compound & symmetry & system & functional & remark & calculated band gap [eV] \\
\hline
HfAgZn & P-6m2 & (11-20) surface, 9.0 Å film & hybrid DFT (HSE06) & - & 0.0 \\
rhombohedral In$_{5}$N$_{3}$As$_{2}$ & R$\bar{3}$m, no. 166 & - & hybrid DFT (HSE06) & - & 0.0 \\
Au2BrI & P42cm & sheet, 2 layers & DFT (LDA) & - & 1.2 \\
monoclinic K$_{2}$CaSn$_{2}$S$_{4}$ & C2/m, no. 12 & (100) face, 6.5 Å slab & DFT (r2SCAN) & - & 2.1 \\
Sc2Ni6Si & C2/m & (110) surface, 8.6 Å film & hybrid DFT (HSE06) & - & 0.0 \\
orthorhombic Na$_{4}$TlI$_{5}$ & Immm, no. 71 & (010) face, 9.9 Å slab & PBEsol+D3 & - & 3.3 \\
TiCoGe & Pnma & (100) surface, 6.1 Å film & hybrid DFT (HSE06) & doubtful & 0.2 \\
MgCu3S2Te2 & C2 & - & TM & - & 0.0 \\
triclinic InGa$_{5}$PAs$_{5}$ & P1, no. 1 & - & hybrid DFT (HSE06) & - & 1.2 \\
monoclinic Ga$_{3}$Al$_{3}$Sb$_{2}$PAs$_{3}$ & Cm, no. 8 & (010) face, 12.3 Å slab & hybrid DFT (HSE06) & - & 1.4 \\
monoclinic MgBi$_{2}$O$_{4}$ & C2/m, no. 12 & (010) face, 6.7 Å slab & HSEsol & - & 3.3 \\
orthorhombic BaGa$_{2}$Al$_{4}$ & Cmmm, no. 65 & - & r²SCAN+D3(BJ) & - & 0.0 \\
Cs2Pt3Te4 & Fmmm & (110) surface, 9.0 Å film & SOGGA & - & 0.0 \\
monoclinic In$_{2}$Te & C2/m, no. 12 & (100) face, 12.5 Å slab & mBEEF & - & 0.0 \\
orthorhombic Cs$_{2}$AuAs & Cmcm, no. 63 & - & M06 & - & 2.1 \\
tetragonal Na$_{2}$ZnSiSe$_{4}$ & I$\bar{4}$, no. 82 & (100) face, 13.3 Å slab & HISS & - & 3.7 \\
tetragonal Hf$_{4}$IrAu & P4/mmm, no. 123 & (110) face, 9.1 Å slab & r²SCAN+D3(BJ) & - & 0.0 \\
orthorhombic Ba$_{2}$AuSe & Pmmn, no. 59 & (001) face, 9.4 Å slab & DFT (LDA) & - & 0.0 \\
CsMnInCl6 & P312 & (11-20) surface, 9.8 Å film & DFT-PBEsol & - & 1.5 \\
tetragonal ScFeSi & P4/nmm, no. 129 & (100) face, 7.8 Å slab & DFT (r2SCAN) & doubtful & 0.0 \\
tetragonal Ag$_{2}$HgGeTe$_{4}$ & I$\bar{4}$, no. 82 & - & hybrid DFT (HSE06) & - & 0.5 \\
orthorhombic RbNaCdTeSe & Ama2, no. 40 & - & RS-DDH & - & 2.6 \\
orthorhombic ScZrZn$_{2}$ & Cmcm, no. 63 & (010) face, 14.0 Å slab & DFT (LDA) & - & 0.0 \\
monoclinic BaCuSn & C2/m, no. 12 & (110) face, 8.3 Å slab & hybrid DFT (HSE06) & - & 0.0 \\
monoclinic Sc$_{2}$Zr$_{3}$Ni$_{2}$ & C2/m, no. 12 & - & r²SCAN+rVV10 & - & 0.0 \\
HgNO3I & Pnma & sheet, 2 layers & rVV10 & - & 2.1 \\
orthorhombic lead disulfide (PbS$_{2}$) & Pnnm, no. 58 & (010) face, 10.5 Å slab & HISS & - & 1.7 \\
monoclinic IrPTe & P2$_{1}$/c, no. 14 & - & DFT-PBEsol & - & 0.7 \\
tetragonal ordered AlP$_{0.5}$Sb$_{0.5}$ & I$\bar{4}$2d, no. 122 & (110) face, 6.2 Å slab & hybrid DFT (HSE06) & - & 0.6 \\
monoclinic Au$_{8}$InSn$_{2}$ & C2/m, no. 12 & (001) face, 12.9 Å slab & hybrid DFT (HSE06) & - & 0.0 \\
Ta2Pd & Fmmm & (100) surface, 12.7 Å film & DFT (r2SCAN) & - & 0.0 \\
hexagonal rhodium monoboride (RhB) & P6$_{3}$/mmc, no. 194 & - & DFT-PBEsol & - & 0.0 \\